{"compound": "rhombohedral In2 O5 Zn2", "space_group": "R3m", "method": "r2SCAN", "C11 [GPa]": 236, "C12 [GPa]": 161, "C13 [GPa]": 96.1, "C33 [GPa]": 224, "C44 [GPa]": 47.2, "C14 [GPa]": 0.1}
{"compound": "NbSiO4", "space_group": "I41/amd", "method": "r2SCAN and HSE06", "ε_s": 10.2}
{"compound": "Sr5P8", "space_group": "C2/m", "system": "at 600 K", "method": "r2SCAN+rVV10", "phononic part of the thermal conductivity [W m⁻¹ K⁻¹]": 1.5, "k_L (no isotope scattering) [W m⁻¹ K⁻¹]": 1.5, "lattice thermal conductivity of a polycrystal with 100 nm grains [W m⁻¹ K⁻¹]": 1.2, "lattice thermal diffusivity α_L [mm²/s]": 0.96, "ρc_v [MJ/(m³ K)]": 1.58, "anharmonic phonon linewidth as a percentage of phonon frequency (weighted by heat capacity)": 3.9}
{"compound": "rhombohedral germanium monoselenide", "space_group": "R3m", "method": "r2SCAN", "upper bound on the polar well depth [meV atom⁻¹]": 32.5, "energy of the nonpolar reference structure relative to the polar phase [meV atom⁻¹]": 32.5}